## tetradymite-type Bi2Te2Se [R-3m], Si substituting for Se, 1 in 7
HSE06+D3(BJ) results
remark: doubtful: it includes the strain energy of another functional's geometry
ΔE$_{sub}$: 3.22 eV

## CuAu-ordered CuInS2 [P-4m2], Ag substituting for In, 1 in 8
DFT-LDA results
remark: doubtful: it includes the strain energy of another functional's geometry
ΔE$_{sub}$: 1.67 eV

## Pb$_3$Sn$_2$HgTe$_6$ [Pm], Bi at the Pb position (Bi$_{\mathrm{Pb}}$) (site 2 of 3), 1 in 6
r²SCAN+rVV10 results
ΔE$_{sub}$: 0.46 eV

## Cu$_3$PS$_2$Se$_2$ [Pmn2$_1$], Sb at the Se position (Sb$_{\mathrm{Se}}$) (site 1 of 2), 1 in 8
GGA-PBEsol results
ΔE$_{sub}$: 1.25 eV

## Ti$_4$AlGeC$_2$ [P$\bar{6}$m2], Si at the Ge position (Si$_{\mathrm{Ge}}$), 1 in 4
GGA-PBEsol results
ΔE$_{sub}$: 0.10 eV

## SrSiO$_3$ [Pm$\bar{3}$m], Bi at the Si position (Bi$_{\mathrm{Si}}$), 1 in 8
rVV10 results
remark: doubtful: it includes the strain energy of another functional's geometry
ΔE$_{sub}$: 4.15 eV

## YRhPtSi2 [Cmme], Lu substituting for Y, 1 in 6
HSE results
remark: doubtful: it includes the strain energy of another functional's geometry
ΔE$_{sub}$: 0.34 eV

## Sr$_5$BiAs$_2$ [Fmmm], Sb at the As position (Sb$_{\mathrm{As}}$), 1 in 8
SOGGA11 results
remark: doubtful: it includes the strain energy of another functional's geometry
ΔE$_{sub}$: 0.41 eV